First-principles data

At the PET-OMAD-S (machine-learned potential) level, Zr3Si5C4Ge4 (space group Pm) shows a formation enthalpy of -0.08 eV per atom.
According to r2SCAN+rVV10, Zr2As3PS12 (space group Pm) has a calculated energy gap of 1.43 eV.
At the PBEsol level, AgSb2 (space group P2_1/c) shows an arithmetic mean of the Voigt and Reuss shear moduli of 17.38 GPa, a Young's modulus E in the Hill approximation of 46.72 GPa, a νH of 0.344, a polycrystalline P-wave velocity of 3.285 km/s, a polycrystalline shear wave velocity of 1.602 km/s and a θD from elastic constants of 175.0 K.
At the r²SCAN level, KMnP2S7 (space group C2) shows an electronic density of states near the Fermi level (within about 0.4 eV) of 0.131 states/eV per atom, a spin polarization near the Fermi level of 99.97 % and a highest spin moment of any atom of 3.679 μ_B.
According to r2SCAN+D3(BJ), AgCu3O2 (space group Cmce) ((001) biaxial strain, ε = -2%) has a hole effective mass mh* harmonically averaged over directions of 0.530 m_e.
At the revPBE level, PtAg5 (space group P-3m1) shows a calculated energy gap of 0.00 eV.
At the LDA level, ordered NbMoS0.5Se3.5 (space group P3m1) (ε = +1.6% along [1-100], all other strain components zero) (remark: doubtful) shows an electronic density of states near the Fermi level (within about 0.4 eV) of 0.384 states/eV per atom.
At the r²SCAN level, a sheet of In2SbI (remark: doubtful) shows an average electron effective mass of 0.10 m_e.